Relaxed structures from a DFT study of interstitial H near the interface of SiO2 on Si(110)

They can include metastable forms and reference structures, such as a clean host or a free molecule. Learned potentials proposed many of the starting structures, and made any amorphous part.

A periodic cell (H13O146Si304, net moment 1 μB), relaxed in HSE06:
463
Lattice="10.8886 11.5491 0 -10.8886 11.5491 0 -0.1241 0.8352 31.0585" pbc="T T T"
Si 1.528 4.094 0.548
Si 1.527 15.643 0.548
Si -9.374 11.863 0.644
Si 1.511 11.864 0.643
Si 2.869 6.047 0.692
Si -2.929 6.086 0.655
Si 1.442 7.9 0.691
Si -8.156 9.867 0.737
Si 2.73 9.867 0.736
Si -2.957 13.716 0.654
Si 7.931 13.714 0.656
Si -2.928 17.636 0.655
Si 2.868 17.596 0.695
Si 1.444 19.449 0.694
Si -2.828 9.932 0.82
Si 8.063 9.932 0.821
Si 2.912 13.75 0.792
Si -7.975 13.751 0.793
Si -4.204 8.036 0.873
Si 6.687 8.038 0.874
Si -4.262 11.769 0.857
Si 6.627 11.767 0.858
Si -4.211 15.687 0.872
Si 6.677 15.686 0.873
Si 0.031 4.119 2.445
Si 0.031 15.668 2.445
Si 0.015 0.298 2.51
Si -1.379 2.202 2.454
Si -1.367 6.042 2.462
Si 0.013 11.847 2.51
Si -1.38 13.751 2.454
Si -1.367 17.591 2.462
Si -0.005 7.959 2.563
Si -1.345 9.909 2.627
Si -0.004 19.509 2.564
Si -1.344 21.459 2.628
Si 4.073 6.041 2.711
Si -6.889 9.883 2.719
Si 3.998 9.883 2.718
Si 4.073 17.589 2.712
Si -5.505 7.993 2.791
Si 5.383 7.994 2.791
Si -5.541 11.8 2.786
Si 5.347 11.799 2.786
Si -6.827 13.759 2.809
Si 4.06 13.758 2.809
Si -5.484 15.673 2.803
Si 5.405 15.671 2.803
Si 1.289 4.128 4.481
Si -2.697 6.043 4.466
Si 1.3 7.964 4.54
Si -9.592 11.831 4.517
Si 1.296 11.831 4.517
Si -2.701 13.747 4.462
Si 8.188 13.746 4.462
Si 1.289 15.677 4.481
Si -2.697 17.593 4.466
Si 1.3 19.514 4.541
Si 2.655 6.045 4.565
Si -4.055 7.97 4.608
Si 6.833 7.971 4.609
Si -8.252 9.897 4.597
Si -2.704 9.9 4.562
Si 2.636 9.897 4.596
Si 8.185 9.9 4.563
Si -4.064 11.82 4.589
Si 6.824 11.82 4.589
Si -8.252 13.757 4.628
Si 2.636 13.756 4.628
Si -4.047 15.672 4.612
Si 6.842 15.672 4.612
Si 2.655 17.593 4.566
Si -1.386 2.196 6.425
Si -0.037 4.126 6.428
Si -1.388 6.05 6.432
Si -1.386 13.745 6.425
Si -0.037 15.675 6.429
Si -1.388 17.6 6.432
Si -0.032 0.274 6.46
Si 4.061 6.044 6.463
Si -5.462 7.97 6.496
Si -0.032 7.968 6.476
Si 5.427 7.97 6.496
Si -6.829 9.898 6.478
Si -1.379 9.896 6.493
Si 4.059 9.898 6.478
Si -5.462 11.826 6.484
Si -0.033 11.823 6.46
Si 5.426 11.826 6.484
Si -6.828 13.753 6.497
Si 4.06 13.752 6.497
Si -5.455 15.673 6.495
Si 5.434 15.673 6.495
Si 4.061 17.592 6.463
Si -0.032 19.517 6.477
Si -1.379 21.446 6.494
Si 1.34 4.124 8.352
Si 2.707 6.046 8.385
Si -2.756 6.051 8.358
Si -4.116 7.973 8.422
Si 1.349 7.971 8.388
Si 6.772 7.973 8.422
Si -8.18 9.897 8.407
Si -2.756 9.896 8.399
Si 2.708 9.897 8.407
Si 8.133 9.896 8.4
Si -9.541 11.822 8.377
Si -4.113 11.823 8.404
Si 1.347 11.822 8.377
Si 6.776 11.823 8.404
Si -8.186 13.75 8.406
Si -2.752 13.747 8.353
Si 2.703 13.75 8.407
Si 8.136 13.747 8.353
Si -4.109 15.672 8.412
Si 1.34 15.673 8.353
Si 6.779 15.672 8.412
Si -2.756 17.6 8.358
Si 2.707 17.595 8.385
Si 1.349 19.52 8.388
Si -1.382 2.196 10.269
Si -0.027 4.127 10.272
Si 4.062 6.049 10.31
Si -1.384 6.054 10.272
Si -5.468 7.974 10.348
Si -0.015 7.973 10.311
Si 5.42 7.974 10.348
Si -6.829 9.896 10.339
Si -1.378 9.894 10.305
Si 4.06 9.896 10.339
Si -10.91 11.819 10.296
Si -5.472 11.821 10.322
Si -0.022 11.819 10.297
Si 5.417 11.821 10.322
Si -6.831 13.747 10.325
Si -1.382 13.745 10.27
Si 4.057 13.747 10.326
Si -5.471 15.672 10.326
Si -0.027 15.676 10.272
Si 5.417 15.672 10.326
Si -1.384 17.603 10.272
Si 4.062 17.598 10.311
Si -0.015 19.522 10.311
Si -1.378 21.443 10.305
Si 1.331 4.131 12.197
Si -2.742 6.054 12.196
Si 2.698 6.052 12.222
Si 1.337 7.975 12.248
Si -2.729 9.894 12.229
Si 8.159 9.895 12.229
Si -9.557 11.812 12.228
Si -4.097 11.809 12.227
Si 1.332 11.812 12.228
Si 6.791 11.81 12.227
Si -8.211 13.745 12.226
Si -2.746 13.743 12.19
Si 2.678 13.745 12.226
Si 8.142 13.743 12.189
Si -4.098 15.675 12.231
Si 1.332 15.68 12.198
Si 6.79 15.675 12.231
Si -2.742 17.603 12.196
Si 2.698 17.601 12.222
Si 1.337 19.524 12.248
Si -4.1 7.983 12.27
Si 6.788 7.983 12.27
Si -8.189 9.897 12.265
Si 2.699 9.897 12.265
Si -1.365 2.19 14.085
Si -0.027 4.123 14.115
Si -1.387 6.059 14.111
Si 4.084 6.068 14.123
Si -5.469 11.82 14.137
Si 5.419 11.819 14.138
Si -6.817 13.73 14.113
Si -1.364 13.739 14.085
Si 4.071 13.73 14.113
Si -5.478 15.661 14.138
Si -0.026 15.672 14.116
Si 5.409 15.661 14.138
Si -1.386 17.609 14.11
Si 4.084 17.617 14.124
Si -5.469 7.993 14.201
Si -0.019 7.974 14.18
Si 5.419 7.993 14.201
Si -6.848 9.901 14.213
Si -1.388 9.888 14.162
Si 4.04 9.901 14.213
Si -0.022 11.813 14.154
Si -0.019 19.523 14.181
Si -1.388 21.437 14.162
Si -0.022 23.362 14.153
Si 1.464 4.104 15.939
Si 1.464 15.654 15.941
Si -2.816 6.051 15.972
Si 2.717 6.065 16.018
Si -2.813 9.902 16.041
Si 8.076 9.902 16.041
Si -4.102 11.852 16.043
Si 6.786 11.851 16.043
Si -2.676 13.746 16.012
Si 8.21 13.747 16.011
Si -4.097 15.639 16.034
Si 6.789 15.64 16.035
Si -2.816 17.601 15.971
Si 2.716 17.615 16.018
Si 1.3 7.965 16.144
Si -9.56 11.847 16.088
Si 1.328 11.846 16.09
Si -8.115 13.712 16.051
Si 2.774 13.712 16.051
Si 1.299 19.514 16.146
Si -4.185 7.984 16.186
Si 6.703 7.985 16.186
Si -8.221 9.896 16.16
Si 2.668 9.896 16.162
Si 0.177 4.19 17.837
Si -1.386 5.933 17.789
Si 0.177 15.743 17.84
Si -1.386 17.485 17.787
Si -1.251 2.329 17.906
Si -1.474 9.967 17.942
Si -1.248 13.879 17.909
Si -1.473 21.515 17.941
Si 4.038 5.971 17.952
Si -0.218 7.963 17.984
Si -5.43 11.791 17.985
Si -0.045 11.822 18.023
Si 5.459 11.791 17.986
Si -6.76 13.727 17.989
Si 4.128 13.727 17.989
Si -5.422 15.651 17.986
Si 5.463 15.652 17.987
Si 4.034 17.523 17.954
Si -0.216 19.511 17.989
Si -0.046 23.371 18.018
Si -6.905 9.976 18.147
Si 3.985 9.976 18.149
Si -5.614 7.936 18.152
Si 5.276 7.935 18.154
O -2.294 5.505 19.104
O -2.285 14.308 19.119
O 8.602 14.306 19.116
O -2.296 17.056 19.101
H -7.661 13.739 19.178
H 3.225 13.737 19.178
O 1.002 4.326 19.272
O 3.113 5.901 19.306
O -2.349 10.102 19.337
O 8.54 10.104 19.336
O -4.465 11.695 19.315
O 6.423 11.695 19.316
O 0.996 15.888 19.277
O 3.105 17.461 19.306
O -10.032 11.616 19.379
O 0.857 11.613 19.384
O -4.509 15.671 19.365
O 6.379 15.672 19.364
O -7.764 10.302 19.528
O 3.127 10.302 19.531
O -4.82 7.669 19.588
O 6.07 7.668 19.59
Si -2.928 4.132 19.688
Si -2.926 15.684 19.689
Si 1.906 5.314 20.189
Si -3.458 10.844 20.242
Si 7.431 10.845 20.241
Si 1.901 16.874 20.195
Si 0.284 7.92 20.262
Si -9.129 10.67 20.337
Si 1.761 10.666 20.34
Si 0.282 19.473 20.272
O 1.045 6.562 20.739
O 1.062 9.265 20.721
O 1.057 20.822 20.723
O 1.045 18.12 20.757
H -1.032 7.933 20.925
H -1.036 19.489 20.931
Si -4.786 8.182 21.115
Si 6.109 8.181 21.117
O -4.221 9.695 21.083
O 6.671 9.695 21.084
O -2.597 4.12 21.243
O -2.593 15.678 21.243
O -2.811 11.886 21.291
O 8.078 11.887 21.291
O 2.478 4.507 21.453
O 2.479 16.063 21.453
O -8.958 11.463 21.723
O 1.927 11.453 21.731
O -6.263 8.229 21.789
O 4.633 8.226 21.795
O -3.918 7.204 22.089
O -3.908 18.753 22.088
O 3.052 13.647 22.343
O -5.958 15.507 22.343
O 4.927 15.503 22.342
O -7.828 13.647 22.362
Si -7.553 15.229 22.515
Si 3.331 15.227 22.51
Si -2.179 4.59 22.708
Si -2.171 16.142 22.708
O -1.722 6.149 22.787
Si -3.199 12.371 22.784
Si 7.689 12.371 22.783
O 6.595 13.548 22.782
O -4.289 13.552 22.782
O -1.71 17.7 22.792
Si -8.834 12.522 22.934
Si 2.058 12.522 22.934
O -0.948 3.708 23.239
O -0.944 15.253 23.236
Si -2.799 7.26 23.278
H 0.672 7.491 23.267
Si -2.79 18.81 23.278
O 0.682 1.68 23.42
Si -6.444 8.341 23.394
Si 4.452 8.342 23.399
O -2.477 8.851 23.442
O 0.684 13.222 23.426
Si 6.063 14.95 23.366
Si -4.82 14.954 23.366
O -2.469 20.401 23.444
O -3.547 4.373 23.565
O -3.881 11.149 23.554
O 7.01 11.147 23.554
O -1.873 12.812 23.565
O 9.013 12.816 23.565
O -3.541 15.925 23.565
O -7.676 9.293 23.764
O 3.223 9.301 23.764
Si -0.7 2.283 23.967
O 2.93 4.05 24.047
O 4.099 6.876 24.005
O -5.065 8.909 24.036
O 5.832 8.907 24.042
Si -0.698 13.829 23.967
O 2.923 15.587 24.044
O 4.099 18.421 23.999
Si -3.66 9.703 24.19
Si 7.236 9.703 24.192
O -8.226 11.776 24.239
O 2.685 11.79 24.239
H 0.455 9.201 24.38
H 0.386 20.737 24.64
O 0.792 21.603 24.628
O 0.81 10.049 24.65
O -3.053 6.837 24.841
Si -8.501 10.266 24.758
Si 2.404 10.28 24.759
O -5.553 14.819 24.812
O 5.33 14.813 24.812
O -3.049 18.388 24.841
Si -6.997 15.346 25.334
Si 3.886 15.34 25.332
Si 3.602 6.698 25.539
Si 3.599 18.244 25.532
O -0.782 2.531 25.573
O -0.783 14.082 25.573
O 1.998 18.503 25.647
O 2.001 6.949 25.655
O -3.287 9.927 25.743
O 7.615 9.931 25.744
O -0.604 7.134 25.945
O -0.599 18.698 25.939
O -1.837 4.872 26.137
O 4.005 5.231 26.083
Si -2.085 6.467 26.089
O -1.822 16.428 26.139
O 3.996 16.776 26.077
Si -2.079 18.022 26.088
O -8.005 10.026 26.286
O 2.9 10.047 26.288
H -4.21 12.256 26.273
H 6.686 12.258 26.272
O -7.629 14.234 26.302
O 3.255 14.231 26.304
O -6.526 7.835 26.371
O 4.362 7.842 26.374
Si 0.806 7.037 26.737
Si 0.809 18.58 26.736
Si -1.425 3.436 26.752
Si -4.105 10.887 26.775
Si 6.794 10.889 26.776
Si -1.423 14.987 26.752
O -5.562 10.259 26.969
O 5.341 10.257 26.975
Si -6.806 9.269 27.065
Si 4.089 9.277 27.069
O -2.768 7.029 27.437
O 8.142 14.344 27.444
O -2.749 14.352 27.44
O -2.761 18.583 27.438
O -9.495 12.846 27.604
O 1.389 12.846 27.607
O 0.894 5.769 27.706
O 1.017 8.308 27.694
Si -8.225 13.83 27.734
Si 2.661 13.826 27.736
O 0.892 17.309 27.697
O 1.017 19.851 27.695
O -0.394 3.592 27.99
O -0.394 15.136 27.994
O -3.385 10.874 28.218
O 7.512 10.879 28.22
O -1.005 12.021 28.381
O 9.892 12.021 28.382
O 2.189 3.629 28.498
O -1.19 9.423 28.532
O 2.189 15.175 28.502
O -1.185 20.974 28.532
Si 0.809 4.46 28.616
O -7.02 8.891 28.627
O 3.871 8.899 28.63
O -7.125 13.047 28.626
O 3.762 13.043 28.627
Si 0.809 16.005 28.617
O -3.505 4.951 28.736
O -3.505 16.506 28.734
Si -3.478 6.547 28.799
Si -10.321 12.112 28.777
Si 0.559 12.113 28.778
Si -3.426 14.911 28.802
Si 7.463 14.905 28.804
Si -3.475 18.102 28.798
O -4.988 7.128 28.88
Si 0.372 9.177 28.872
O 1.128 10.607 28.947
Si -1.948 10.805 28.899
Si 8.948 10.806 28.902
O -4.946 14.398 28.891
O 5.943 14.392 28.891
O -4.984 18.686 28.878
Si 0.377 20.725 28.873
O 1.135 22.153 28.942
Si -6.132 7.988 29.641
Si 4.759 7.993 29.641
Si -6.078 13.613 29.715
Si 4.81 13.609 29.715
O -2.606 6.985 30.105
O -2.579 14.477 30.125
O 8.31 14.472 30.127
O -2.603 18.537 30.105
O 0.573 4.844 30.169
O -10.188 12.865 30.204
O 0.692 12.867 30.205
O 0.574 16.398 30.167
O 0.495 8.503 30.332
O 0.499 20.053 30.333
O 3.756 7.004 30.442
O 3.753 18.551 30.443
O -2.064 10.887 30.501
O 8.831 10.886 30.504
O -5.364 12.449 30.576
O 5.524 12.446 30.577
O -5.375 8.983 30.66
O 5.515 8.986 30.662
H -7.337 10.704 30.656
H 3.549 10.706 30.654
O -6.889 14.581 30.723
O 3.999 14.579 30.722
H -5.298 16.576 30.803
H 5.59 16.573 30.804

A periodic cell (H13O146Si304, charge -1), relaxed in HSE06:
463
Lattice="10.8886 11.5491 0 -10.8886 11.5491 0 -0.1241 0.8352 31.0585" pbc="T T T"
Si 1.526 4.094 0.539
Si 1.525 15.639 0.548
Si -9.372 11.864 0.645
Si 1.51 11.861 0.64
Si 2.872 6.044 0.689
Si -2.93 6.084 0.653
Si 1.444 7.896 0.676
Si -8.155 9.866 0.74
Si 2.731 9.865 0.731
Si -2.956 13.715 0.653
Si 7.932 13.712 0.655
Si -2.925 17.636 0.655
Si 2.865 17.593 0.697
Si 1.444 19.45 0.696
Si -2.829 9.931 0.815
Si 8.064 9.933 0.819
Si 2.913 13.747 0.789
Si -7.975 13.752 0.792
Si -4.205 8.034 0.872
Si 6.689 8.037 0.874
Si -4.263 11.768 0.851
Si 6.626 11.766 0.856
Si -4.209 15.687 0.871
Si 6.676 15.684 0.87
Si 0.031 4.119 2.439
Si 0.03 15.666 2.445
Si 0.015 0.298 2.51
Si -1.38 2.202 2.453
Si -1.369 6.041 2.459
Si -0.005 7.959 2.548
Si 0.013 11.846 2.508
Si -1.381 13.75 2.454
Si -1.366 17.591 2.463
Si -1.347 9.908 2.623
Si -0.004 19.509 2.566
Si -1.345 21.459 2.628
Si 4.073 6.04 2.709
Si -6.888 9.883 2.721
Si 3.997 9.882 2.715
Si 4.072 17.588 2.713
Si -5.505 7.992 2.791
Si 5.384 7.993 2.79
Si -5.54 11.801 2.782
Si 5.346 11.799 2.784
Si -6.827 13.76 2.807
Si 4.059 13.757 2.807
Si -5.482 15.673 2.801
Si 5.404 15.67 2.801
Si 1.288 4.128 4.478
Si -2.697 6.042 4.465
Si 1.298 7.964 4.527
Si -9.592 11.831 4.518
Si 1.294 11.829 4.517
Si -2.701 13.746 4.463
Si 8.188 13.746 4.462
Si 1.288 15.676 4.482
Si -2.697 17.593 4.468
Si 1.3 19.513 4.543
Si 2.655 6.045 4.563
Si -4.057 7.969 4.609
Si 6.832 7.97 4.609
Si -8.252 9.897 4.598
Si -2.705 9.899 4.56
Si 2.635 9.896 4.593
Si 8.184 9.9 4.563
Si -4.066 11.82 4.587
Si 6.823 11.82 4.588
Si -8.252 13.757 4.627
Si 2.635 13.755 4.627
Si -4.047 15.672 4.612
Si 6.84 15.671 4.611
Si 2.654 17.593 4.567
Si -1.387 2.197 6.425
Si -0.037 4.127 6.428
Si -1.39 6.05 6.432
Si -1.387 13.744 6.427
Si -0.039 15.675 6.431
Si -1.389 17.6 6.434
Si -0.033 0.275 6.461
Si 4.059 6.043 6.463
Si -5.462 7.969 6.498
Si -0.033 7.968 6.462
Si 5.426 7.97 6.497
Si -6.83 9.898 6.48
Si -1.381 9.896 6.493
Si 4.058 9.898 6.477
Si -5.463 11.826 6.484
Si -0.033 11.822 6.461
Si 5.425 11.826 6.484
Si -6.83 13.753 6.498
Si 4.058 13.752 6.497
Si -5.456 15.673 6.496
Si 5.432 15.672 6.495
Si 4.059 17.592 6.465
Si -0.033 19.518 6.479
Si -1.38 21.446 6.495
Si 1.338 4.125 8.355
Si -2.757 6.05 8.361
Si 2.706 6.047 8.385
Si -4.118 7.973 8.424
Si 1.347 7.971 8.37
Si 6.77 7.973 8.424
Si -8.181 9.897 8.41
Si -2.757 9.896 8.401
Si 2.707 9.897 8.405
Si 8.131 9.897 8.401
Si -9.542 11.823 8.38
Si -4.115 11.823 8.405
Si 1.344 11.822 8.381
Si 6.774 11.824 8.405
Si -2.753 13.746 8.356
Si 2.7 13.749 8.409
Si 8.136 13.748 8.355
Si -8.187 13.751 8.409
Si -4.111 15.672 8.413
Si 1.338 15.673 8.356
Si 6.776 15.672 8.412
Si -2.758 17.6 8.361
Si 2.705 17.595 8.388
Si 1.348 19.521 8.391
Si -1.384 2.198 10.273
Si -0.028 4.129 10.277
Si 4.059 6.048 10.314
Si -1.387 6.055 10.276
Si -0.016 7.973 10.288
Si -6.83 9.896 10.342
Si -1.381 9.893 10.308
Si 4.057 9.898 10.34
Si -10.912 11.821 10.299
Si -5.474 11.823 10.325
Si -0.024 11.818 10.302
Si 5.415 11.822 10.323
Si -6.834 13.748 10.329
Si -1.385 13.745 10.275
Si 4.053 13.747 10.329
Si -5.472 15.673 10.329
Si -0.029 15.676 10.276
Si 5.415 15.671 10.328
Si -1.386 17.604 10.276
Si 4.06 17.599 10.313
Si -0.018 19.523 10.314
Si -1.38 21.445 10.308
Si -5.468 7.974 10.353
Si 5.417 7.975 10.351
Si 1.327 4.135 12.207
Si -2.741 6.052 12.206
Si 2.696 6.056 12.224
Si 1.332 7.976 12.217
Si -2.728 9.897 12.237
Si 8.155 9.896 12.23
Si -9.558 11.815 12.232
Si -4.099 11.809 12.229
Si 1.325 11.811 12.238
Si 6.787 11.812 12.231
Si -8.213 13.749 12.231
Si -2.749 13.743 12.197
Si 2.673 13.742 12.23
Si 8.14 13.745 12.194
Si -4.102 15.675 12.237
Si 1.329 15.679 12.203
Si 6.787 15.676 12.231
Si -2.746 17.605 12.199
Si 2.696 17.601 12.226
Si -4.099 7.983 12.275
Si 6.784 7.984 12.274
Si -8.191 9.899 12.268
Si 2.695 9.896 12.264
Si 1.335 19.525 12.251
Si -1.365 2.197 14.09
Si -0.026 4.132 14.13
Si -1.388 6.071 14.122
Si 4.071 6.072 14.138
Si -0.008 7.975 14.145
Si -5.465 11.821 14.144
Si 5.411 11.816 14.14
Si -6.816 13.73 14.116
Si -1.369 13.735 14.096
Si 4.068 13.731 14.116
Si -5.486 15.667 14.142
Si -0.032 15.67 14.121
Si 5.409 15.66 14.14
Si -1.391 17.608 14.114
Si 4.086 17.618 14.124
Si -5.467 7.994 14.209
Si 5.408 7.995 14.202
Si -6.846 9.902 14.214
Si -1.389 9.878 14.17
Si 4.024 9.901 14.223
Si -0.026 11.808 14.169
Si -0.024 19.525 14.182
Si -1.392 21.441 14.164
Si -0.025 23.367 14.157
Si 1.462 15.649 15.944
Si 1.472 4.117 15.955
Si -2.79 6.062 16.008
Si 2.686 6.102 16.021
Si 8.066 9.904 16.04
Si -4.087 11.832 16.044
Si 6.78 11.856 16.046
Si -2.684 13.745 16.024
Si 8.209 13.753 16.017
Si -4.111 15.641 16.043
Si 6.802 15.658 16.026
Si -2.826 17.601 15.973
Si 2.711 17.613 16.014
Si 1.211 7.962 16.147
Si -2.78 9.89 16.077
Si 1.325 11.838 16.11
Si -9.558 11.853 16.09
Si -8.113 13.72 16.055
Si 2.769 13.706 16.055
Si 1.301 19.517 16.142
Si -4.173 7.986 16.186
Si 6.692 7.985 16.188
Si -8.221 9.901 16.16
Si 2.631 9.862 16.158
Si 0.169 4.249 17.841
Si -1.332 6.042 17.814
Si 0.17 15.729 17.841
Si -1.386 17.481 17.782
Si -1.236 2.366 17.903
Si -1.25 13.857 17.921
Si 4.035 17.523 17.944
Si -1.47 21.525 17.933
Si 3.993 5.991 17.971
Si -1.408 9.86 17.966
Si -5.416 11.786 17.983
Si -0.064 11.779 18.04
Si 5.436 11.778 17.98
Si -6.753 13.723 17.992
Si 4.135 13.735 17.988
Si -5.448 15.671 17.994
Si 5.475 15.661 17.973
Si -0.22 19.513 17.979
Si -0.051 23.391 18.017
Si -5.614 7.936 18.143
Si -0.033 7.955 18.14
Si -6.901 9.978 18.146
Si 3.949 9.965 18.146
Si 5.259 7.938 18.155
O -2.26 5.547 19.112
O -2.293 14.31 19.122
O 8.612 14.339 19.112
O -2.294 17.06 19.1
H -7.662 13.725 19.175
H 3.231 13.751 19.175
O 0.965 4.391 19.295
O 3.089 5.944 19.34
O -2.336 10.052 19.338
O 8.543 10.11 19.33
O -4.444 11.675 19.308
O 6.405 11.677 19.311
O 6.397 15.71 19.344
O 0.991 15.884 19.28
O 3.108 17.452 19.299
O -10.038 11.62 19.38
O 0.832 11.583 19.413
O -4.515 15.687 19.363
O -7.769 10.304 19.526
O 3.117 10.3 19.542
O -4.832 7.661 19.588
O 6.076 7.675 19.584
Si -2.907 4.178 19.669
Si -2.933 15.689 19.683
Si 1.893 5.339 20.229
Si -3.435 10.813 20.225
Si 7.429 10.845 20.231
Si 1.903 16.871 20.188
Si -9.135 10.67 20.331
Si 0.283 19.47 20.259
Si 1.754 10.649 20.362
O 1.051 20.82 20.718
O 1.099 9.263 20.818
O 1.05 18.121 20.75
H -1.043 7.925 20.86
H -1.034 19.48 20.922
O 1.092 6.522 20.952
Si -4.792 8.177 21.11
Si 6.122 8.182 21.109
O -4.221 9.687 21.085
O 6.691 9.692 21.091
O -2.611 4.139 21.237
O -2.602 15.688 21.241
Si 0.354 7.918 21.317
O -2.791 11.857 21.283
O 8.072 11.897 21.276
O 2.517 4.421 21.4
O 2.483 16.065 21.452
O -8.966 11.455 21.725
O 1.944 11.486 21.731
O -6.27 8.227 21.788
O 4.651 8.229 21.797
O -3.934 7.197 22.096
O -3.894 18.754 22.084
O -5.931 15.486 22.334
O 4.939 15.524 22.347
O -7.782 13.604 22.389
O 3.085 13.661 22.373
Si -7.525 15.195 22.494
Si 3.344 15.246 22.514
Si -2.177 4.591 22.698
Si -2.166 16.141 22.703
O -1.726 6.151 22.795
H 0.396 7.985 22.8
Si -3.173 12.357 22.769
Si 7.694 12.376 22.77
O -4.251 13.549 22.777
O 6.592 13.546 22.785
O -1.698 17.697 22.796
Si -8.827 12.507 22.938
Si 2.08 12.535 22.941
O -0.939 3.713 23.221
O -0.94 15.247 23.225
Si -2.813 7.257 23.279
Si -2.778 18.81 23.274
O 0.696 1.688 23.416
Si -6.452 8.337 23.39
Si 4.476 8.344 23.4
O -2.491 8.848 23.443
O 0.71 13.24 23.442
Si -4.798 14.943 23.363
Si 6.071 14.953 23.366
O -2.448 20.399 23.444
O 7.029 11.148 23.549
O -1.841 12.791 23.547
O 9.023 12.822 23.543
O -3.532 4.363 23.573
O -3.869 11.154 23.558
O -3.526 15.923 23.574
O -7.698 9.269 23.764
O 3.256 9.313 23.765
Si -0.691 2.29 23.95
O 2.949 4.043 24.021
O 4.114 6.878 24
O -5.083 8.926 24.036
O 5.856 8.903 24.049
Si -0.687 13.828 23.96
O 2.933 15.614 24.047
O 4.11 18.416 24.005
H 0.528 9.3 24.065
Si -3.67 9.704 24.189
Si 7.258 9.706 24.188
O 2.69 11.787 24.247
O -8.246 11.752 24.251
H 0.378 20.702 24.602
O 0.775 21.57 24.649
O 0.842 9.949 24.7
O -3.074 6.835 24.842
Si -8.518 10.242 24.762
Si 2.423 10.274 24.764
O -5.54 14.806 24.807
O 5.334 14.815 24.812
O -3.041 18.391 24.839
Si -6.987 15.338 25.313
Si 3.893 15.347 25.332
Si 3.595 6.689 25.525
Si 3.612 18.244 25.538
O -0.784 2.536 25.559
O 1.994 6.931 25.627
O -0.79 14.081 25.566
O -3.303 9.92 25.746
O 7.638 9.939 25.74
O 2.01 18.501 25.656
O -0.617 7.125 25.935
O -0.591 18.695 25.938
O -1.854 4.868 26.132
O 4.008 5.222 26.066
Si -2.096 6.465 26.083
O -1.819 16.43 26.141
O 4.009 16.777 26.089
Si -2.073 18.023 26.086
O -8.011 10.01 26.288
O 2.92 10.066 26.296
H 6.662 12.247 26.265
H -4.212 12.255 26.277
O -7.627 14.229 26.283
O 3.255 14.236 26.298
O -6.512 7.835 26.375
O 4.342 7.831 26.377
Si -1.426 3.436 26.741
Si 0.8 7.044 26.706
Si -1.423 14.986 26.747
Si 0.815 18.579 26.737
Si -4.111 10.885 26.778
Si 6.801 10.883 26.771
O 5.365 10.219 26.982
O -5.571 10.269 26.984
Si -6.806 9.266 27.069
Si 4.092 9.268 27.072
O -2.776 7.027 27.435
O 8.149 14.337 27.444
O -2.748 14.353 27.44
O -2.754 18.586 27.436
O -9.489 12.849 27.6
O 1.391 12.847 27.601
O 0.892 5.785 27.695
O 1.021 8.316 27.665
Si -8.221 13.836 27.719
Si 2.663 13.827 27.73
O 0.894 17.307 27.698
O 1.018 19.847 27.702
O -0.388 3.599 27.975
O -0.391 15.132 27.989
O -3.383 10.87 28.218
O 7.521 10.895 28.215
O -1.003 12.018 28.378
O 9.9 12.027 28.383
O 2.193 3.64 28.475
O -1.185 9.42 28.525
O 2.19 15.172 28.501
O -1.182 20.98 28.53
Si 0.813 4.472 28.598
O -7.024 8.882 28.63
O 3.87 8.894 28.634
O 3.766 13.043 28.619
O -7.12 13.057 28.615
Si 0.809 16.002 28.615
O -3.5 4.946 28.736
O -3.496 16.509 28.734
Si -3.479 6.543 28.797
Si -10.312 12.115 28.774
Si 0.562 12.111 28.772
Si -3.422 14.914 28.802
Si 7.469 14.9 28.802
Si -3.468 18.105 28.796
O -4.99 7.119 28.884
Si 0.38 9.173 28.852
O 1.132 10.605 28.936
Si -1.944 10.799 28.895
Si 8.954 10.814 28.9
O -4.944 14.407 28.892
O 5.947 14.39 28.889
O -4.979 18.686 28.876
Si 0.379 20.728 28.874
O 1.141 22.155 28.939
Si -6.134 7.981 29.643
Si 4.763 7.99 29.641
Si -6.079 13.619 29.71
Si 4.812 13.608 29.711
O -2.607 6.983 30.103
O -2.575 14.477 30.124
O 8.313 14.468 30.126
O -2.599 18.541 30.105
O 0.581 4.846 30.155
O -10.178 12.867 30.202
O 0.694 12.864 30.2
O 0.573 16.393 30.166
O 0.512 8.495 30.31
O 0.497 20.059 30.335
O 3.764 6.998 30.443
O 3.751 18.545 30.446
O -2.061 10.88 30.497
O 8.832 10.891 30.502
H 3.55 10.708 30.65
O 5.524 12.444 30.574
O -5.366 12.453 30.569
O -5.377 8.978 30.659
O 5.519 8.985 30.661
H -7.338 10.703 30.656
O -6.893 14.584 30.717
O 3.999 14.576 30.718
H -5.294 16.575 30.8
H 5.59 16.569 30.8
